r²SCAN gives a vacancy of Zr next to interstitial H in HfZrO4 [Pc] (an ordered alloy, in its lowest form at each charge) (remark: not checked against measurements) a lowest principal value of the elastic dipole (positive if it expands the crystal) (charge -3, Fermi level at the valence band top) of 1.8 eV, a middle principal value of the elastic dipole (positive if it expands the crystal) (charge -3, Fermi level at the valence band top) of 10.5 eV and a highest principal value of the elastic dipole (positive if it expands the crystal) (charge -3, Fermi level at the valence band top) of 14.0 eV. PBEsol gives tin as a solute on the (100) face of cubic copper (Cu) [Fm$\bar{3}$m] (Sn adsorbed on the terrace of unreconstructed stepped (9 $\bar{1}$ 1), with 11.4 Å terraces and step edges parallel to [011], one adatom every 7.6 Å along the step direction) (remark: converged only to about 0.04 eV) a change in the work function from the clean surface's of -0.08 eV. ωB97X-D3(BJ) predicts that gaseous BCl(OMe) (name: chloro(methoxo)boron) has a B-Cl distance of 1.751 Å, a B-O distance of 1.328 Å and a Cl-B-O angle of 122 degrees. DD-r2SCAN gives substitutional Ni on the In site (NiIn) in c-indium oxide (at the In site with 6 O neighbors (average distance 2.18 Å), spin moment 0 μB in the +1 charge state and 1 μB in the 0 charge state) (remark: a lower electronic state was found; such values missed their lab check) a relaxation energy (charge +1, from the geometry of charge 0) of 1.17 eV, a Huang Rhys factor (charge +1, from the geometry of charge 0) of 25, an effective phonon energy (charge +1, along the +1/0 configuration coordinate) of 43 meV, a relaxation energy (charge 0, from the geometry of charge +1) of 1.17 eV, a Huang Rhys factor (charge 0, from the geometry of charge +1) of 30 and an effective phonon energy (charge 0, along the +1/0 configuration coordinate) of 35 meV. PBEsol on HSE06 geometries predicts that a C-vacancy complex (VSi–CSi) in silicon (Si) (charge +1, spin 1/2, about C3v symmetry, nucleus: Si with 4 Si at 2.35 to 2.38 Å, 3.4 Å from the atom with the most spin, mean of 3 alike) (remark: sensitive to the k-mesh; the isotropic part lacks core polarization) has an isotropic ²⁹Si hyperfine coupling a of -22.9 MHz and an axial ²⁹Si hyperfine coupling b (A∥ = a + 2b) of -5.22 MHz. harmonic transition-state theory on r2SCAN+rVV10//rev-vdW-DF2 gives H loss from NH$_{3}$* to give NH$_{2}$* and H* on the Si-terminated (210) facet of TiSi (axis convention b < c < a) (remark: the same calculation in rev-vdW-DF2 missed its lab check on barriers) a log10 of the forward rate constant in s⁻¹ (200 °C) of 0.0, a log10 of the forward rate constant in s⁻¹ (300 °C) of 2.2, a log10 of the forward rate constant in s⁻¹ (400 °C) of 3.7, a log10 of the backward rate constant in s⁻¹ (300 °C, per site at unit coverages) of 4.7 and a log10 of the reaction probability per collision from the gas (300 °C) of -2.5. DD-PBE0 predicts that a substitutional nitrogen impurity (N_O) in amorphous In-Ga-Zn-O of composition In:Ga:Zn = 2:3:1 (O site, pre-defect bonds 1.87/2.04 Å to Ga and 2.26/2.41 Å to In, E$_{F}$ = E$_{C}$, vs. ½N$_{2}$ and ½O$_{2}$) (remark: a learned potential made the glass; not checked against measurements, and a related check on crystals missed; a single hole may be bound too weakly; one site in one model; may include the glass's own relaxation) has a formation energy (charge 0) of 4.77 eV. LDA gives polar o-Hf$_{0.5}$Zr$_{0.5}$O$_{2}$ with 6.25% of the cations replaced by La and 1.56% of the O sites left vacant as compensation ((001) layer biaxially strained by 0%, one Hf$_{15}$Zr$_{15}$La$_{2}$O$_{63}$ quasirandom cell, no configurational averaging) (remark: not checked against measurements) a lattice constant a of 5.225 Å, a lattice constant b of 5.022 Å and a lattice constant c of 5.059 Å. r2SCAN with a full core hole predicts that an O atom (of a hydroxyl; neighbours Ga at 1.89 Å (which has 4 O), Zn at 2.00 Å (4 O), In at 2.48 Å (6 O); H at 1.017 Å; 1.02 Å from the defect) at interstitial H (charge +1; as a hydroxyl; nearest metals Zn at 2.4 Å, In at 2.6 Å, Ga at 2.6 Å, In at 2.8 Å and In at 2.9 Å) in a-InGaZnO$_{4}$ model prepared by cooling at 270 K/ps (convolved with a 1 eV broadening function, energies calibrated on the observed peak of ZnO) (remark: such values missed their lab check; a learned potential made the glass) has an onset of the O K-edge absorption (where the cross-section reaches 0.25 Mb) of 533.83 eV, a centroid of the O K-edge absorption (over 528 to 548 eV) of 539.81 eV, a peak energy of the O K-edge absorption (1st of 2 peaks) of 537.3 eV and a peak energy of the O K-edge absorption (2nd of 2 peaks) of 540.0 eV. RPBE on r2SCAN geometries gives Ru diffusion via vacancies in tetragonal tungsten disilicide (WSi$_{2}$) [I4/mmm] (W-site substitutional–vacancy pair, vacancy also on the W site) (remark: the same calculation in r2SCAN missed its lab check; may not be converged with the cell's size; an upper bound) an activation energy of diffusion at a fixed vacancy concentration of 6.19 eV. B3LYP-D4/C-PCM gives the aqueous cleavage of the Si-O bond of Si(OH)F2-OSi(OH)3 (a cluster model of SiO2) by water (helped by H3PO4) (3 further explicit waters, etchant at 1 mol/L, associative path) (remark: this method missed its lab check) a Gibbs energy rise at 25 °C (between the two points that set ωB97M-V's barrier) of 42.7 kJ/mol. LAK on r2SCAN geometries gives interstitial H (charge 0; as H on metal; nearest metals Zn at 1.8 Å, Zn at 1.8 Å, Zn at 1.9 Å, Zn at 2.8 Å and In at 3.2 Å) in amorphous In-Zn oxide (In:Zn = 1:2) (remark: not checked against measurements; a learned potential made the glass; this form is never the stable one in HSE06) a standard deviation of the whole ESR pattern from In, Ga and H hyperfine splittings of 14.8 mT, a standard deviation of the whole ESR pattern from In, Ga and H hyperfine splittings (without the nucleus that adds most) of 6.9 mT and a participation ratio of the spin (as a share of a cell of about 160 atoms) of 0.063.